Relaxed structures from a DFT study of these cases:
- an N vacancy with added 2 H near the interface of Si3N4 on the polar faces of GaN
- an N vacancy near the interface of Si3N4 on the polar faces of GaN

They can include metastable forms and reference structures, such as a clean host or a free molecule. Learned potentials proposed many of the starting structures, and made any amorphous part.

A periodic cell (Ga75H23N145Si50, charge +1), relaxed in r2SCAN:
293
Lattice="11.4786 0 0 -0.4415 11.4701 0 -0.2932 -0.2245 23.9293" pbc="T T T"
H 7.234 10.287 0.013
N 10.193 1.199 0.483
N -0.005 6.543 0.648
N 9.175 4.372 0.681
N 1.701 0.394 0.84
N 7.003 1.942 0.792
N 6.145 4.981 0.782
N 3.05 5.755 0.814
N 10.548 9.593 0.8
N 4.325 11.041 0.763
N 3.845 2.679 0.865
N 0.761 3.512 0.881
N 8.309 7.335 0.923
N 5.267 8.054 0.886
N 2.162 8.818 0.863
N 7.429 10.377 1.001
Ga 8.748 2.463 1.258
Ga 9.245 10.94 1.328
Ga 6.546 0.25 1.448
Ga 0.423 1.627 1.405
Ga 5.705 3.152 1.407
Ga 4.744 6.242 1.417
Ga 1.776 6.991 1.4
Ga 10.125 7.815 1.395
Ga 0.842 10.155 1.405
Ga 3.386 0.859 1.458
Ga 2.588 4.061 1.469
Ga 10.931 4.804 1.471
Ga 7.858 5.544 1.475
Ga 3.92 9.31 1.497
Ga 7.003 8.593 1.554
N 8.801 2.49 3.271
N 10.105 7.832 3.337
N 9.224 10.922 3.302
N 6.537 0.183 3.396
N 3.48 0.929 3.403
N 0.369 1.718 3.362
N 5.66 3.25 3.364
N 2.574 3.995 3.406
N 10.964 4.803 3.374
N 7.88 5.538 3.387
N 4.806 6.304 3.376
N 1.694 7.066 3.365
N 3.91 9.35 3.41
N 0.817 10.107 3.371
N 7.003 8.598 3.456
Ga 1.693 0.43 4.003
Ga 10.095 1.223 3.996
Ga 7.016 1.985 3.956
Ga 3.906 2.721 4.02
Ga 0.811 3.49 4.014
Ga 9.205 4.25 4.001
Ga 6.102 5.021 4.015
Ga 3.027 5.791 4.003
Ga -0.054 6.581 4.03
Ga 8.348 7.324 4.027
Ga 2.124 8.846 4.025
Ga 10.534 9.636 3.987
Ga 7.459 10.414 4.003
Ga 5.229 8.071 4.052
Ga 4.349 11.143 4.054
N 7.007 1.992 5.922
N 9.212 4.277 5.942
N 10.534 9.649 5.938
N 1.693 0.456 5.966
N 10.098 1.229 5.953
N 3.902 2.744 5.969
N 0.813 3.51 5.962
N 6.113 5.04 5.953
N 3.023 5.805 5.954
N -0.066 6.58 5.97
N 8.341 7.346 5.96
N 5.226 8.097 5.981
N 2.13 8.873 5.968
N 7.456 10.416 5.951
N 4.343 11.16 5.992
Ga 6.559 0.214 6.582
Ga 3.449 0.969 6.618
Ga 0.385 1.732 6.626
Ga 8.764 2.494 6.579
Ga 5.671 3.252 6.579
Ga 2.579 4.024 6.602
Ga 10.979 4.786 6.595
Ga 7.88 5.556 6.562
Ga 4.785 6.306 6.597
Ga 1.712 7.086 6.596
Ga 10.102 7.881 6.596
Ga 7 8.629 6.566
Ga 3.894 9.372 6.602
Ga 0.814 10.153 6.62
Ga 9.222 10.918 6.597
N 6.543 0.217 8.539
N 8.76 2.514 8.525
N 5.662 3.266 8.527
N 10.987 4.799 8.545
N 7.874 5.584 8.497
N 4.786 6.315 8.54
N 1.713 7.102 8.534
N 10.104 7.922 8.543
N 6.99 8.646 8.507
N 3.888 9.373 8.539
N 9.227 10.935 8.549
N 3.447 0.985 8.572
N 0.398 1.743 8.597
N 2.578 4.037 8.556
N 0.824 10.167 8.587
Ga 9.195 4.316 9.121
Ga 6.12 5.045 9.148
Ga -0.062 6.614 9.123
Ga 8.328 7.375 9.099
Ga 5.226 8.108 9.131
Ga 7.454 10.426 9.133
Ga 10.091 1.255 9.182
Ga 6.989 2.009 9.153
Ga 3.899 2.771 9.205
Ga 0.837 3.531 9.24
Ga 3.015 5.818 9.192
Ga 2.133 8.874 9.213
Ga 4.316 11.155 9.154
Ga 1.713 0.459 9.285
Ga 10.551 9.7 9.261
N 9.171 4.368 11.048
N -0.082 6.656 11.04
N 8.326 7.417 11.022
N 10.075 1.296 11.119
N 6.981 2.011 11.109
N 6.126 5.04 11.098
N 3.013 5.834 11.134
N 5.241 8.099 11.078
N 7.457 10.442 11.085
N 4.282 11.115 11.093
N 3.898 2.79 11.158
N 0.832 3.56 11.239
N 2.144 8.852 11.166
N 1.736 0.453 11.284
N 10.565 9.774 11.282
Ga 6.495 0.204 11.614
Ga 10.94 4.884 11.626
Ga 6.996 8.652 11.612
Ga 8.755 2.588 11.691
Ga 7.854 5.668 11.694
Ga 4.793 6.313 11.712
Ga 10.08 7.939 11.694
Ga 3.521 0.998 11.834
Ga 0.362 1.744 11.848
Ga 5.668 3.273 11.751
Ga 1.661 7.066 11.776
Ga 3.914 9.318 11.761
Ga 9.159 11.044 11.822
Ga 2.613 4.088 11.918
Ga 0.929 10.117 12.002
H 3.979 1.158 13.411
H 0.212 1.545 13.389
N 6.289 0.007 13.467
N 10.7 5.199 13.542
N 8.798 2.947 13.56
N 8.019 5.89 13.623
N 5.03 6.222 13.604
N 9.972 7.883 13.59
N 7.013 8.656 13.605
N 1.356 7.084 13.686
N 9.017 -0.078 13.823
N 5.628 3.209 13.82
N 2.997 4.306 13.783
N 3.986 8.73 13.766
N 1.528 9.766 13.942
H 6.604 3.45 14.033
H -0.099 4.55 13.968
Si 9.039 4.603 14.063
Si -0.279 6.838 14.188
Si 8.397 7.519 14.169
H 4.099 9.654 14.207
Si 7.045 10.46 14.159
Si 4.589 4.731 14.339
Si 5.402 7.719 14.339
Si 5.691 1.351 14.437
H 0.479 2.716 14.375
H 9.361 10.987 14.399
Si 2.316 8.279 14.468
Si 8.769 1.626 14.685
N 0.573 3.413 15.121
Si 2.2 3.964 15.262
Si 0.886 10.537 15.254
N 7.208 1.523 15.425
N 1.686 0.72 15.548
N 10.649 10.776 15.574
N 9.156 4.355 15.726
N 4.859 0.614 15.822
N 10.112 1.842 15.805
N 6.842 10.305 15.844
N 3.35 2.838 15.921
N 11.014 6.778 15.909
N 8.41 7.901 15.859
N 5.611 7.772 15.961
Si 10.578 3.468 16.085
N 4.631 5.059 16.085
Si -0.002 0.893 16.198
N 2.697 7.83 16.186
Si 3.208 1.208 16.258
H 9.061 5.163 16.326
N 2.005 5.309 16.333
Si 6.577 0.283 16.478
Si 6.923 8.657 16.462
Si 3.461 6.293 16.676
Si 9.764 7.597 16.847
N 1.055 9.723 16.797
Si 4.392 3.597 17.039
Si 0.504 5.744 16.989
H 4.466 9.622 17.123
H 6.494 2.644 17.174
Si -0.518 10.257 17.194
N 11.081 4.225 17.516
Si 1.694 8.372 17.543
N 5.649 2.607 17.75
H 4.336 10.113 17.669
H 6.895 6.155 17.836
N -0.089 0.389 17.926
N 2.806 1.234 17.933
N 10.188 8.966 17.894
N 7.147 0.397 18.134
N 9.492 6.473 18.101
N 7.187 8.972 18.121
N 0.742 6.966 18.25
H 2.323 0.409 18.254
N 3.34 3.95 18.347
N 3.804 6.568 18.408
Si 8.006 6.075 18.806
Si 7.562 10.525 18.839
Si 2.654 2.55 19.012
Si 10.084 3.963 18.961
N 2.402 9.026 19.045
Si 6.025 1.4 19.066
N 9.749 2.281 19.179
N 8.375 4.487 19.346
Si 10.815 6.634 19.256
Si 10.511 0.754 19.409
H 8.766 2.205 19.417
Si 3.886 5.146 19.402
Si 3.557 7.863 19.513
N 9.159 10.739 19.498
Si 6.643 8.335 19.626
Si 10.215 9.304 19.618
N 5.105 0.079 19.851
N 1.181 2.816 19.943
N -0.421 5.068 19.915
N 5.009 8.458 20.012
N 5.403 4.706 20.15
N 7.545 7.01 20.215
N 3.78 2.298 20.268
N 10.106 7.76 20.345
N 6.857 9.965 20.302
N 6.535 2.413 20.398
Si 7.109 4.058 20.401
Si 1.867 10.064 20.378
N 2.21 0.302 20.462
N 0.168 9.799 20.482
Si 0.982 4.408 20.645
N 2.517 5.252 20.576
Si 5.038 10.05 20.719
Si 3.835 0.686 20.809
Si 5.009 3.176 20.897
Si 1.169 1.492 21.111
H -0.179 10.589 21.051
N 11.061 0.825 21.215
Si 2.348 6.794 21.23
Si 8.803 7.408 21.434
N 3.29 9.97 21.511
H 0.59 8.193 21.789
Si 7.415 10.155 21.927
N 0.896 7.243 22.026
N 7.354 4.333 22.147
N 8.433 0.322 22.183
N 0.63 4.722 22.347
N 8.35 8.793 22.291
N 9.543 6.003 22.359
N 5.655 10.236 22.379
H 7.629 0.844 22.547
N 4.122 0.905 22.49
Si 9.868 1.212 22.54
N 10.107 2.971 22.533
N 4.615 3.546 22.509
H 5.427 6.083 22.539
N 1.704 2.266 22.566
Si 8.956 4.355 22.834
Si -0.234 6.129 22.809
Si 4.13 10.805 22.947
Si 5.803 4.715 22.973
Si 3.45 2.359 23.077
Si 0.36 3.255 23.101
H 10.162 9.346 23.708
H 7.988 7.238 23.839
H 5.018 7.877 23.796
H 1.898 8.591 23.774

A periodic cell (Ga75H23N145Si50, charge +1), relaxed in r2SCAN:
293
Lattice="11.4786 0 0 -0.4415 11.4701 0 -0.2932 -0.2245 23.9293" pbc="T T T"
H 7.192 10.287 0.01
N 10.17 1.213 0.449
N 9.174 4.366 0.697
N -0.032 6.53 0.701
N 1.681 0.408 0.834
N 6.989 1.941 0.787
N 3.856 2.705 0.83
N 0.764 3.531 0.85
N 6.124 4.968 0.773
N 3.017 5.771 0.835
N 10.53 9.596 0.803
N 4.298 11.062 0.756
N 8.291 7.332 0.922
N 5.245 8.062 0.891
N 2.136 8.838 0.911
N 7.408 10.382 0.994
Ga 8.732 2.468 1.251
Ga 9.225 10.945 1.305
Ga 6.523 0.252 1.444
Ga 3.369 0.883 1.434
Ga 0.405 1.652 1.367
Ga 5.699 3.154 1.411
Ga 4.726 6.252 1.4
Ga 1.742 7.009 1.43
Ga 10.107 7.813 1.401
Ga 0.818 10.171 1.411
Ga 2.578 4.062 1.462
Ga 10.928 4.8 1.482
Ga 7.841 5.539 1.467
Ga 6.981 8.592 1.541
Ga 3.901 9.32 1.494
N 0.346 1.724 3.34
N 8.782 2.487 3.267
N 10.083 7.832 3.345
N 9.203 10.922 3.287
N 6.517 0.182 3.393
N 3.462 0.935 3.389
N 5.645 3.246 3.366
N 2.56 3.99 3.402
N 10.949 4.796 3.386
N 7.862 5.535 3.383
N 4.789 6.3 3.369
N 1.675 7.067 3.39
N 6.984 8.595 3.448
N 3.894 9.354 3.414
N 0.793 10.113 3.379
Ga 1.672 0.438 3.985
Ga 10.078 1.22 3.981
Ga 7 1.98 3.951
Ga 3.89 2.719 4.015
Ga 0.795 3.487 4.008
Ga 9.187 4.246 3.995
Ga 6.084 5.02 4.008
Ga 3.011 5.789 3.997
Ga -0.076 6.578 4.033
Ga 8.326 7.322 4.022
Ga 5.211 8.069 4.043
Ga 2.105 8.852 4.022
Ga 10.509 9.637 3.982
Ga 7.44 10.41 3.991
Ga 4.328 11.145 4.046
N 10.076 1.218 5.944
N 6.989 1.981 5.921
N 9.191 4.269 5.939
N 6.094 5.031 5.949
N 10.507 9.642 5.937
N 7.436 10.406 5.944
N 1.671 0.452 5.957
N 3.884 2.737 5.969
N 0.794 3.503 5.959
N 3.004 5.798 5.953
N -0.089 6.575 5.975
N 8.319 7.338 5.958
N 5.206 8.087 5.977
N 2.109 8.868 5.968
N 4.324 11.153 5.991
Ga 6.544 0.202 6.575
Ga 3.428 0.96 6.603
Ga 0.36 1.725 6.609
Ga 8.746 2.486 6.57
Ga 5.657 3.243 6.569
Ga 2.559 4.018 6.592
Ga 10.958 4.78 6.588
Ga 7.86 5.548 6.557
Ga 4.767 6.297 6.591
Ga 1.691 7.079 6.588
Ga 10.078 7.873 6.596
Ga 6.98 8.62 6.562
Ga 3.875 9.361 6.592
Ga 0.788 10.144 6.605
Ga 9.196 10.909 6.595
N 6.53 0.197 8.54
N 8.741 2.503 8.518
N 5.648 3.249 8.522
N 10.967 4.791 8.541
N 7.854 5.569 8.493
N 4.767 6.296 8.537
N 1.693 7.091 8.529
N 10.079 7.908 8.545
N 6.969 8.63 8.504
N 3.868 9.352 8.534
N 3.423 0.968 8.569
N 0.367 1.733 8.582
N 2.555 4.026 8.55
N 0.793 10.147 8.576
N 9.196 10.918 8.553
Ga 6.978 1.99 9.146
Ga 9.176 4.305 9.114
Ga 6.105 5.029 9.143
Ga -0.081 6.606 9.123
Ga 8.303 7.358 9.106
Ga 5.212 8.087 9.13
Ga 4.304 11.132 9.121
Ga 1.668 0.441 9.24
Ga 10.063 1.238 9.175
Ga 3.882 2.764 9.168
Ga 0.81 3.519 9.224
Ga 2.994 5.81 9.184
Ga 2.109 8.861 9.205
Ga 7.43 10.395 9.156
Ga 10.521 9.684 9.262
N 9.159 4.351 11.039
N -0.094 6.65 11.044
N 8.299 7.39 11.021
N 10.047 1.271 11.113
N 6.977 1.981 11.105
N 3.88 2.765 11.14
N 6.108 5.007 11.097
N 2.987 5.817 11.129
N 5.215 8.066 11.071
N 7.421 10.401 11.121
N 4.261 11.091 11.076
N 1.683 0.429 11.249
N 0.806 3.539 11.225
N 2.117 8.842 11.162
N 10.529 9.76 11.288
Ga 6.48 0.174 11.617
Ga 3.462 0.966 11.638
Ga 10.923 4.877 11.619
Ga 8.747 2.577 11.687
Ga 5.662 3.237 11.731
Ga 7.84 5.641 11.708
Ga 4.773 6.276 11.707
Ga 10.044 7.919 11.695
Ga 6.966 8.607 11.696
Ga 3.894 9.284 11.74
Ga 0.323 1.73 11.835
Ga 1.646 7.057 11.792
Ga 9.115 11.026 11.836
Ga 2.581 4.07 11.886
Ga 0.889 10.095 11.998
N 6.122 0.065 13.449
H 3.839 1.18 13.434
H 0.21 1.512 13.376
N 10.727 5.208 13.538
N 8.861 2.964 13.552
N 8.026 5.806 13.631
N 4.989 6.143 13.612
N 9.93 7.857 13.588
N 6.93 8.344 13.6
N 2.973 4.258 13.745
N 1.36 7.115 13.715
N 3.997 8.708 13.744
N 9.02 0.059 13.825
N 5.537 3.103 13.792
N 1.488 9.794 13.93
H -0.066 4.562 13.958
H 6.518 3.226 14.066
Si 9.087 4.593 14.072
Si -0.288 6.855 14.181
Si 8.342 7.454 14.15
Si 5.443 7.662 14.221
H 4.183 9.632 14.161
Si 5.185 1.262 14.275
Si 4.573 4.651 14.31
H 0.407 2.684 14.368
H 9.298 11.029 14.426
Si 2.33 8.335 14.463
Si 6.968 11.192 14.493
Si 8.863 1.719 14.71
N 0.542 3.409 15.08
Si 2.167 3.898 15.19
Si 0.759 10.474 15.256
N 7.311 1.341 15.361
N 1.557 0.656 15.561
N 10.521 10.742 15.595
N 9.184 4.341 15.742
N 4.716 0.535 15.814
N 3.303 2.696 15.79
N 10.128 1.873 15.878
N 11.009 6.778 15.898
N 5.601 7.819 15.925
N 8.387 7.879 15.859
N 6.741 10.389 15.951
Si 10.616 3.488 16.132
N 4.741 4.776 16.051
N 2.755 8.063 16.194
Si -0.076 0.837 16.255
Si 3.054 1.116 16.262
H 9.044 5.141 16.344
N 1.993 5.248 16.299
Si 6.982 8.753 16.431
Si 6.455 0.538 16.656
N 0.915 9.659 16.788
Si 4.506 3.268 16.878
Si 9.75 7.581 16.856
Si 0.508 5.767 16.977
Si 4.289 7.991 16.995
Si 3.465 5.354 17.166
Si 10.852 10.212 17.215
N -0.334 4.243 17.543
N 5.769 2.209 17.551
H 6.604 2.804 17.619
Si 1.672 8.408 17.61
H 4.523 9.226 17.751
N 2.707 1.304 17.923
H 6.988 6.088 17.856
N 10.09 8.946 17.942
N -0.162 0.33 17.957
N 3.537 3.948 18.146
N 9.563 6.449 18.106
N 3.996 6.655 18.113
N 7.106 8.877 18.138
N 0.781 6.979 18.212
N 7.163 0.346 18.27
H 2.351 0.489 18.403
Si 8.101 6.044 18.828
Si 2.726 2.692 18.942
Si 7.489 10.415 18.901
Si 10.213 3.982 19.037
N 2.316 9.119 19.084
Si 6.017 1.269 19.235
H 8.794 2.275 19.246
N 9.804 2.299 19.159
Si 10.884 6.675 19.269
Si 10.45 0.724 19.431
N 8.489 4.483 19.405
H 3.172 8.644 19.358
N 9.074 10.706 19.575
Si 6.593 8.174 19.674
Si 10.183 9.312 19.678
Si 4.303 6.294 19.829
N 5.093 -0.057 19.929
N -0.29 5.139 19.938
N 1.375 3.047 19.98
N 3.923 2.29 20.089
N 5.507 4.946 20.14
N 7.641 6.957 20.228
N 4.966 7.958 20.191
N 6.482 2.557 20.302
N 6.728 9.791 20.322
Si 7.186 4.124 20.447
N 10.158 7.762 20.371
Si 1.811 10.094 20.424
N 2.22 0.36 20.484
N 0.104 9.895 20.509
Si 1.24 4.715 20.638
N 2.712 5.788 20.607
Si 4.951 3.413 20.73
Si 3.858 0.727 20.786
Si 4.898 9.764 20.801
H -0.23 10.718 21.034
Si 1.202 1.613 21.062
N 11.076 0.919 21.164
Si 8.855 7.394 21.454
N 3.226 9.912 21.56
H 0.599 8.275 21.934
Si 7.364 10.105 21.921
N 8.412 0.307 22.141
Si 2.61 6.824 22.094
N 7.395 4.308 22.187
N 0.873 7.337 22.208
N 8.359 8.784 22.284
N 4.572 3.633 22.395
N 0.776 4.829 22.359
N 9.574 6.001 22.388
N 5.602 10.139 22.407
N 4.149 0.934 22.461
Si 9.864 1.247 22.511
N 1.737 2.31 22.548
N 10.158 3.025 22.52
H 7.627 0.819 22.562
H 5.55 6.116 22.568
Si -0.209 6.193 22.844
Si 8.991 4.371 22.859
Si 4.1 10.812 22.939
Si 3.482 2.399 23.038
Si 5.823 4.719 22.958
Si 0.417 3.333 23.057
H 10.16 9.339 23.71
H 7.972 7.235 23.837
H 4.94 7.871 23.798
H 1.859 8.588 23.821

A periodic cell (Ga75H23N145Si50, charge +3), relaxed in r2SCAN:
293
Lattice="11.4786 0 0 -0.4415 11.4701 0 -0.2932 -0.2245 23.9293" pbc="T T T"
H 7.223 10.309 0.043
N 10.184 1.206 0.475
N -0.006 6.579 0.587
N 9.155 4.381 0.68
N 1.704 0.41 0.836
N 6.996 1.956 0.79
N 6.129 4.993 0.775
N 3.046 5.76 0.846
N 2.168 8.835 0.841
N 10.55 9.612 0.795
N 4.336 11.087 0.832
N 3.832 2.7 0.883
N 0.747 3.528 0.881
N 8.302 7.348 0.94
N 5.264 8.073 0.902
N 7.429 10.396 1.026
Ga 8.74 2.481 1.27
Ga 9.249 10.951 1.339
Ga 0.418 1.64 1.404
Ga 5.699 3.167 1.419
Ga 10.924 4.836 1.45
Ga 4.733 6.258 1.431
Ga 1.772 7.006 1.374
Ga 10.127 7.829 1.379
Ga 0.849 10.167 1.402
Ga 6.563 0.278 1.499
Ga 3.373 0.89 1.495
Ga 2.573 4.081 1.49
Ga 7.843 5.557 1.477
Ga 3.915 9.324 1.509
Ga 7 8.608 1.573
N 8.801 2.503 3.275
N 10.108 7.846 3.326
N 9.229 10.935 3.307
N 6.546 0.203 3.43
N 3.478 0.948 3.427
N 0.367 1.731 3.36
N 5.662 3.264 3.371
N 2.57 4.005 3.421
N 10.962 4.823 3.357
N 7.878 5.55 3.388
N 4.811 6.318 3.388
N 1.691 7.085 3.352
N 3.913 9.365 3.42
N 0.823 10.123 3.368
N 7.006 8.613 3.471
Ga 1.689 0.445 4.007
Ga 10.097 1.237 3.997
Ga 7.02 2.007 3.973
Ga 3.907 2.741 4.03
Ga 0.804 3.506 4.008
Ga 9.208 4.266 3.994
Ga 6.104 5.035 4.021
Ga 3.023 5.809 3.992
Ga -0.051 6.596 4.019
Ga 8.354 7.334 4.021
Ga 2.124 8.858 4.021
Ga 10.54 9.646 3.98
Ga 7.468 10.426 4.014
Ga 5.233 8.085 4.058
Ga 4.351 11.158 4.062
N 7.017 2.009 5.937
N 9.219 4.288 5.94
N 10.541 9.659 5.935
N 1.696 0.471 5.971
N 10.102 1.243 5.957
N 3.911 2.76 5.978
N 0.814 3.523 5.96
N 6.124 5.049 5.961
N 3.028 5.817 5.95
N -0.062 6.589 5.965
N 8.351 7.354 5.958
N 5.237 8.109 5.99
N 2.137 8.884 5.969
N 7.468 10.428 5.962
N 4.351 11.174 6.003
Ga 6.571 0.229 6.575
Ga 3.455 0.986 6.607
Ga 0.388 1.748 6.619
Ga 8.774 2.51 6.582
Ga 5.679 3.265 6.583
Ga 2.581 4.036 6.589
Ga 10.982 4.797 6.587
Ga 7.892 5.566 6.56
Ga 4.791 6.313 6.583
Ga 1.715 7.095 6.58
Ga 10.11 7.891 6.584
Ga 7.017 8.637 6.558
Ga 3.903 9.384 6.59
Ga 0.82 10.165 6.607
Ga 9.234 10.931 6.591
N 6.564 0.231 8.54
N 8.773 2.527 8.537
N 5.675 3.275 8.539
N 10.992 4.804 8.545
N 7.894 5.592 8.505
N 4.8 6.316 8.533
N 1.72 7.105 8.526
N 10.118 7.93 8.537
N 7.018 8.652 8.508
N 3.907 9.383 8.536
N 3.459 1.003 8.57
N 0.405 1.757 8.599
N 2.583 4.043 8.552
N 0.834 10.18 8.583
N 9.244 10.947 8.552
Ga 9.208 4.324 9.133
Ga 6.141 5.054 9.137
Ga -0.058 6.615 9.102
Ga 8.353 7.378 9.098
Ga 5.253 8.108 9.086
Ga 7.472 10.437 9.114
Ga 4.336 11.175 9.113
Ga 10.102 1.267 9.178
Ga 7.006 2.021 9.153
Ga 3.909 2.789 9.191
Ga 0.842 3.543 9.232
Ga 3.027 5.821 9.161
Ga 2.143 8.88 9.168
Ga 10.562 9.702 9.24
Ga 1.721 0.477 9.254
N -0.084 6.649 11.025
N 8.364 7.418 11.04
N 5.283 8.093 11.041
N 10.089 1.302 11.127
N 6.999 2.018 11.123
N 9.185 4.372 11.076
N 6.154 5.048 11.098
N 3.028 5.833 11.115
N 2.164 8.853 11.133
N 7.478 10.452 11.084
N 4.308 11.14 11.066
N 3.912 2.81 11.169
N 0.838 3.57 11.246
N 1.756 0.476 11.273
N 10.584 9.771 11.281
Ga 6.519 0.213 11.599
Ga 10.951 4.89 11.647
Ga 7.033 8.659 11.565
Ga 3.953 9.332 11.634
Ga 8.772 2.591 11.708
Ga 5.691 3.287 11.743
Ga 7.876 5.674 11.709
Ga 4.808 6.31 11.656
Ga 1.658 7.056 11.695
Ga 10.118 7.937 11.711
Ga 3.543 1.013 11.763
Ga 0.372 1.758 11.849
Ga 9.184 11.045 11.793
Ga 2.609 4.1 11.908
Ga 0.948 10.138 11.924
H 4.126 1.205 13.422
H 0.219 1.538 13.389
N 6.285 -0.02 13.457
N 8.817 2.939 13.591
N 10.722 5.204 13.588
N 5.038 6.229 13.576
N 1.365 7.087 13.621
N 10.034 7.878 13.626
N 7.042 8.655 13.6
N 4.078 8.772 13.631
N 8.043 5.904 13.668
N 5.618 3.237 13.825
N 2.969 4.34 13.796
N 9.023 -0.092 13.861
N 1.615 9.812 13.873
H -0.093 4.529 13.998
H 4.168 9.718 14.028
H 6.59 3.464 14.064
Si 9.059 4.598 14.095
Si 7.046 10.469 14.147
Si -0.23 6.827 14.25
Si 8.461 7.527 14.183
Si 5.475 7.749 14.169
Si 2.387 8.288 14.219
Si 4.579 4.727 14.301
Si 5.606 1.318 14.389
H 0.471 2.67 14.424
H 9.357 10.948 14.406
Si 8.753 1.616 14.711
N 0.551 3.397 15.145
Si 0.98 10.616 15.169
Si 2.161 3.969 15.263
N 7.162 1.508 15.416
N 1.659 0.8 15.499
N 10.791 10.639 15.667
N 4.801 0.56 15.838
N 9.164 4.328 15.757
N 2.94 7.797 15.845
N 6.767 10.292 15.835
N 10.104 1.777 15.858
N 3.346 2.872 15.924
N 5.791 7.729 15.855
N 8.505 7.98 15.878
N -0.386 6.794 16.019
Si 10.578 3.428 16.128
N 4.627 5.093 16.062
H 5.786 6.762 16.183
Si -0.022 0.811 16.253
Si 3.168 1.245 16.266
H 9.085 5.126 16.375
N 1.924 5.327 16.363
Si 6.523 0.299 16.476
Si 7.051 8.716 16.457
Si 3.364 6.22 16.599
N 1.457 9.925 16.781
Si 9.836 7.621 16.903
Si 4.389 3.613 17.047
Si 2.778 8.996 16.988
H 6.469 2.616 17.173
Si 0.467 5.724 17.181
Si -0.215 10.188 17.28
N 11.033 4.184 17.581
N 5.617 2.59 17.739
H 6.725 6.136 17.835
N 2.764 1.268 17.934
N 10.44 8.916 17.946
N 0.002 0.312 17.985
N 9.333 6.462 18.073
N 7.112 8.973 18.138
N 7.077 0.389 18.152
H 2.314 0.445 18.306
N 3.322 3.985 18.33
N 3.794 6.609 18.274
H 8.726 1.986 18.711
N 0.563 6.694 18.655
Si 7.854 6.009 18.773
Si 3.603 8.176 18.903
Si 7.509 10.54 18.876
Si 2.617 2.595 18.996
Si 9.972 3.842 18.988
Si 5.931 1.396 19.087
N 9.653 2.158 19.091
N 8.24 4.413 19.261
Si 10.488 0.696 19.422
Si 3.784 5.225 19.39
Si 10.499 6.452 19.37
N 9.12 10.685 19.472
Si 6.662 8.322 19.656
Si 10.201 9.262 19.654
N 2.231 8.508 19.846
N 5.012 0.017 19.852
N 1.173 2.833 19.954
N 4.917 8.384 20.045
N 5.305 4.725 20.123
N 10.792 4.889 20.065
N 3.732 2.264 20.236
N 7.409 6.93 20.227
Si 1.478 6.99 20.172
N 2.335 5.5 20.344
N 9.872 7.739 20.307
N 6.779 9.941 20.324
N 6.416 2.398 20.418
Si 7.042 4.008 20.408
N 2.168 0.207 20.558
Si 0.92 4.427 20.648
N 0.038 9.785 20.685
H 4.692 7.722 20.799
Si 1.78 9.958 20.78
Si 4.983 10.099 20.836
Si 3.778 0.68 20.851
Si 4.904 3.211 20.891
Si 1.143 1.487 21.122
H -0.335 10.637 21.139
N 11.019 0.851 21.183
Si 8.685 7.363 21.489
H 0.161 8.14 21.629
N 0.617 7.229 21.695
N 3.31 9.986 21.723
Si 7.385 10.163 21.965
N 7.306 4.309 22.133
N 8.418 0.321 22.172
N 0.633 4.726 22.343
N 8.225 8.752 22.312
N 9.469 5.992 22.375
N 5.658 10.287 22.431
N 4.132 0.964 22.506
N 10.08 2.978 22.537
N 4.52 3.612 22.492
H 5.441 6.113 22.532
H 7.618 0.838 22.557
Si 9.839 1.232 22.553
N 1.673 2.26 22.571
Si -0.259 6.138 22.739
Si 8.914 4.347 22.839
Si 5.761 4.73 22.972
Si 4.143 10.888 23.049
Si 3.412 2.395 23.105
Si 0.338 3.27 23.106
H 10.196 9.378 23.703
H 5.006 7.886 23.813
H 1.929 8.602 23.75
H 7.962 7.254 23.859
